Computed values

r²SCAN+rVV10 run on bare Ru(0001), reaction Ru(tmm)(CO)3 → Ru(tmm)(CO)2* + CO* (Ru(tmm)(CO)3 = tricarbonyl(trimethylenemethane)ruthenium) at a full inhibitor layer of 1-hexene (bound by BuCHCH2 → C6H11* + ½ H2; 4.4 per nm²), 1.57 nm² cell (remark: an unconfirmed saddle; the inhibitors move aside, over an unknown barrier) finished: shorter active Ru-C distance in the transition state = 1.98 Å, TS Ru···C distance, longer reacting contact = 2.45 Å, d(Ru–Ru) of the reacting atoms at the TS = 2.65 Å
r²SCAN+rVV10 run on bare copper(111), reaction Ru(tmm)(CO)3 → Ru(tmm)(CO)2* + CO* (Ru(tmm)(CO)3 = tricarbonyl(trimethylenemethane)ruthenium) at a full inhibitor layer of isopropanol (bound by iPrOH → C3H7O* + ½ H2; 3.4 per nm²), less one molecule per cell,, 1.48 nm² cell (remark: the inhibitors move aside, over an unknown barrier) finished: transition-state Ru–C distance (reacting atoms) = 2.69 Å, transition-state C–Cu distance (reacting atoms) = 1.91 Å